DFT results

Q: What does r²SCAN on HSE06 geometries give for the Y_Al-Ca_Al associate in α-Al2O3 (charge 0, spin 1/2, about C1 symmetry, nucleus: Al with 6 O at 1.81 to 1.98 Å, 1.96 Å from the atom with the most spin) (remark: the sign means little, as η is near 1)?
A: The ²⁷Al nuclear quadrupole coupling constant (NQCC) is 3.52 MHz.

Q: What does HSE06 give for Sc on Al's site next to a vacancy of N in wurtzite AlN (space group P63mc) (charge -1, spin 1, about Cs symmetry, nucleus: Al with 3 N at 1.91 to 1.93 Å, 2.82 Å from the atom with the most spin)?
A: The ²⁷Al nuclear quadrupole coupling constant (NQCC) is 3.81 MHz, the asymmetry parameter η is 0.31, the N↑ − N↓ in the atom's Voronoi cell is 0.246 electrons, the s-projected spin magnetization within the atom's PAW sphere is 0.027 electrons, the p-orbital spin population in the atom's PAW sphere is 0.048 electrons and the atomic d spin population ρd (PAW sphere) is 0.012 electrons.